Simulation summary

We ran r2SCAN+rVV10 on rescaled PBEsol geometries on F atom adsorption on the (110) surface of nickel monoaluminide in Pm-3m (unreconstructed vicinal (5 4 -1) surface, steps along [1-11], terrace width 10.5 Å, one F per 9.9 Å of step length, F at a step site, bound to 1 step-edge Al) (remark: not checked against measurements) and found that its ΔE vs. lowest-energy terrace site is -0.66 eV.

When the insertion reaction BBr3 + SiF2 → BBr2SiBrF2 in the gas phase is calculated with ωB97X-D3(BJ), the length of the first reactant's boron–bromine bond undergoing reaction is 1.89 Å, the MBO of the reacting B–Br bond in reactant 1 is 1.38 and the Hirshfeld charge of B in the first reactant is 0.09 e.

We ran rev-vdW-DF2//r2SCAN+rVV10 on the etch step Cl2(g) → Cl (on a further Ge) + Cl (on a further Si), with the surface's Si-Ge parted (the first reaction of Cl2 near the Si-Ge dimer bond of (*Ge)2(*GeH)SiH) on H-terminated Si0.5Ge0.5(100)-(2×1) surface with one H per dimer atom (near the site: one Ge atom starts bonded to H at 1.54, Si at 2.40, Si at 2.41, Si at 2.44 Å, 1.22 nm² cell) (remark: not checked against measurements; one random arrangement of the alloy) and found that its initial-state adsorption energy E_ads (negative values indicate binding) is -0.26 eV and its reaction energy with the separated reactants as the zero of energy is -3.03 eV.

We ran r2SCAN molecular dynamics on one impact of a neutral 50 eV Ar atom on fluorinated monoclinic HfO2(-111), with 18.3 F per nm², after adding 6.1 HF per nm² (normal incidence, impact parameters 1.12 Å to H (2.2 Å deep) and 0.58 Å to O (2.9 Å deep), slab at 0 K, depth measured from the topmost host atom, positive inward) (remark: one trajectory, not a mean) and found that its distance from the impinging particle to its closest neighbor after 269.9 fs of simulation time is 2.32 Å.